- tetragonal IrGa5 (I4/mcm): r²SCAN avg. Bader charge (Ir) -1.41 e, avg. Bader charge (Ga) 0.28 e
- Li3RhNp2Se6 (C2/m): r²SCAN avg. Bader charge (Li) 0.90 e, avg. Bader charge (Rh) 0.40 e, avg. Bader charge (Np) 1.77 e, avg. Bader charge (Se) -1.11 e
- Mn6Ga2C (P4/mmm): r²SCAN avg. Bader charge (Mn) 0.44 e, avg. Bader charge (Ga) -0.50 e, avg. Bader charge (C) -1.64 e
- monoclinic Mg3WO6 (P2_1/c): r²SCAN avg. Bader charge (Mg) 1.77 e, avg. Bader charge (W) 3.16 e, avg. Bader charge (O) -1.41 e
- tetragonal Y10C3Bi4 (I4/mmm): r²SCAN+rVV10 avg. Bader charge (Y) 1.52 e, avg. Bader charge (C) -2.38 e, avg. Bader charge (Bi) -2.01 e
- rhombohedral Ti2Zn2C (R-3m): r²SCAN avg. Bader charge (Ti) 1.43 e, avg. Bader charge (Zn) -0.39 e, avg. Bader charge (C) -2.08 e
- monoclinic Ba6AgIn3 (P2_1/m): r²SCAN avg. Bader charge (Ba) 0.98 e, avg. Bader charge (Ag) -1.53 e, avg. Bader charge (In) -1.44 e
- monoclinic KTmCl4 (C2/c): r²SCAN+rVV10 avg. Bader charge (K) 0.88 e, avg. Bader charge (Tm) 2.12 e, avg. Bader charge (Cl) -0.75 e
- Mn5NiRh4 (P4/mmm): r²SCAN avg. Bader charge (Mn) 0.77 e, avg. Bader charge (Ni) -0.51 e, avg. Bader charge (Rh) -0.83 e
- monoclinic Ca2Cu3Si2 (C2/m): r²SCAN avg. Bader charge (Ca) 1.33 e, avg. Bader charge (Cu) -0.47 e, avg. Bader charge (Si) -0.61 e
- triclinic C12H8Ag3N3O7 (P-1): r²SCAN+rVV10 avg. Bader charge (Ag) 0.64 e, avg. Bader charge (C) 0.46 e, avg. Bader charge (O) -0.94 e, avg. Bader charge (N) -0.57 e, avg. Bader charge (H) 0.11 e
- tetragonal WMnPt4 (P4/mmm): r²SCAN avg. Bader charge (W) 1.05 e, avg. Bader charge (Mn) 0.99 e, avg. Bader charge (Pt) -0.51 e
- Na6O(SO4)2 (Fm-3m): r²SCAN avg. Bader charge (Na) 0.88 e, avg. Bader charge (S) 4.07 e, avg. Bader charge (O) -1.49 e
- cubic LaNi4P12 (Im-3): r²SCAN avg. Bader charge (La) 1.63 e, avg. Bader charge (Ni) 0.18 e, avg. Bader charge (P) -0.19 e
- tetragonal KIrCl2F4 (P4_2/mcm): r²SCAN avg. Bader charge (K) 0.91 e, avg. Bader charge (Ir) 2.17 e, avg. Bader charge (Cl) -0.38 e, avg. Bader charge (F) -0.58 e
- SrCoRhAs2 (I-4m2): r²SCAN avg. Bader charge (Sr) 1.44 e, avg. Bader charge (Co) 0.22 e, avg. Bader charge (Rh) -0.43 e, avg. Bader charge (As) -0.61 e
- Sc4Si3 (I-43d): r²SCAN avg. Bader charge (Sc) 1.51 e, avg. Bader charge (Si) -2.01 e
- cubic CsAt (Pm-3m): r²SCAN+rVV10 avg. Bader charge (Cs) 0.79 e, avg. Bader charge (At) -0.79 e
- tetragonal Sc2BC2 (I4/mmm): r²SCAN avg. Bader charge (Sc) 1.72 e, avg. Bader charge (B) 1.47 e, avg. Bader charge (C) -2.45 e
- orthorhombic RbCuThTe3 (Cmcm): r²SCAN+rVV10 avg. Bader charge (Rb) 0.80 e, avg. Bader charge (Cu) 0.16 e, avg. Bader charge (Th) 2.03 e, avg. Bader charge (Te) -1.00 e
- trigonal PdIr2F9 (P321): r²SCAN avg. Bader charge (Pd) 1.33 e, avg. Bader charge (Ir) 2.02 e, avg. Bader charge (F) -0.60 e
- orthorhombic Na4Au2BiAs (Amm2): r²SCAN avg. Bader charge (Na) 0.82 e, avg. Bader charge (Au) -0.64 e, avg. Bader charge (Bi) -0.99 e, avg. Bader charge (As) -0.99 e
- orthorhombic Ta2MoSi6 (C222): r²SCAN avg. Bader charge (Ta) 0.94 e, avg. Bader charge (Mo) 0.28 e, avg. Bader charge (Si) -0.36 e
- trigonal CdTc2O8 (P-3m1): r²SCAN+rVV10 avg. Bader charge (Cd) 1.53 e, avg. Bader charge (Tc) 2.63 e, avg. Bader charge (O) -0.85 e